Pt11Al5 in P2/m, #10; DFT (r2SCAN); density of states at the Fermi level with spin-orbit coupling: 0.31 per eV per atom; cohesive energy with SOC: 5.49 eV/atom
thorium (Th) in Im-3m, #229; DFT (r2SCAN); density of states at the Fermi level with spin-orbit coupling: 1.33 per eV per atom
Ba2AlBiAs in P21/m, #11; r2SCAN+rVV10; density of states at the Fermi level with spin-orbit coupling: 0.40 per eV per atom
CsCl-type LaTl in Pm-3m, #221; DFT (r2SCAN); density of states at the Fermi level with spin-orbit coupling: 0.78 per eV per atom
TaNi7Pt4 in P-1, #2; DFT (r2SCAN); density of states at the Fermi level with spin-orbit coupling: 0.87 per eV per atom; cohesive energy with SOC: 5.22 eV/atom
AgSbTeSe in P4/mmm, #123; r2SCAN+rVV10; density of states at the Fermi level with spin-orbit coupling: 0.27 per eV per atom
LaNiAuAl2 in P4/nmm, #129; DFT (r2SCAN); density of states at the Fermi level with spin-orbit coupling: 0.67 per eV per atom
TaRu5 in P-62m; DFT (r2SCAN); density of states at the Fermi level with spin-orbit coupling: 1.09 per eV per atom; cohesive energy with SOC: 6.45 eV/atom
SrCu2SbAs in P4/nmm, #129; DFT (r2SCAN); density of states at the Fermi level with spin-orbit coupling: 0.36 per eV per atom
AuZnAl in Fddd, #70; DFT (r2SCAN); density of states at the Fermi level with spin-orbit coupling: 0.31 per eV per atom
Mn2Pt4Cu3 in C2/m; DFT (r2SCAN); density of states at the Fermi level with spin-orbit coupling: 0.36 per eV per atom; cohesive energy with SOC: 4.70 eV/atom
NbFePt14 in P4/mmm; DFT (r2SCAN); density of states at the Fermi level with spin-orbit coupling: 0.94 per eV per atom; cohesive energy with SOC: 5.45 eV/atom
Sc3Hg4Cd in R-3m, #166; DFT (r2SCAN); density of states at the Fermi level with spin-orbit coupling: 0.53 per eV per atom
Mg2NiIrO6 in P21/c; r2SCAN+U; density of states at the Fermi level with spin-orbit coupling: 0.02 per eV per atom
Ta2Cr in I4/mmm, #139; DFT (r2SCAN); density of states at the Fermi level with spin-orbit coupling: 0.90 per eV per atom; cohesive energy with SOC: 6.12 eV/atom
Sr2MgAg4Sn3 in P-4m2, #115; DFT (r2SCAN); density of states at the Fermi level with spin-orbit coupling: 0.44 per eV per atom
Li2Sn5 in P4/mbm, #127; DFT (r2SCAN); density of states at the Fermi level with spin-orbit coupling: 0.37 per eV per atom
ScZrAu2 in P4/mmm, #123; DFT (r2SCAN); density of states at the Fermi level with spin-orbit coupling: 0.92 per eV per atom
Hf3PtAu2Zn3 in P-62m, #189; DFT (r2SCAN); density of states at the Fermi level with spin-orbit coupling: 0.58 per eV per atom
Ag5PTe2S4 in Amm2, #38; DFT (r2SCAN); density of states at the Fermi level with spin-orbit coupling: 0.05 per eV per atom
Ca3Au4Al7 in C2/m; DFT (r2SCAN); density of states at the Fermi level with spin-orbit coupling: 0.35 per eV per atom
Co2RhIr2 in P-3m1, #164; DFT (r2SCAN); density of states at the Fermi level with spin-orbit coupling: 0.97 per eV per atom; cohesive energy with SOC: 5.44 eV/atom
Hf2RhPt in Pmc21; DFT (r2SCAN); density of states at the Fermi level with spin-orbit coupling: 0.75 per eV per atom; cohesive energy with SOC: 6.67 eV/atom
ErPt2Si2 in I4/mmm; DFT (r2SCAN); density of states at the Fermi level with spin-orbit coupling: 0.51 per eV per atom